Calculated properties

crystal  symmetry  method  mean Hg-site bond distance (CN = 5) [Å]
PdHgP₄  Pc  PBEsol  2.662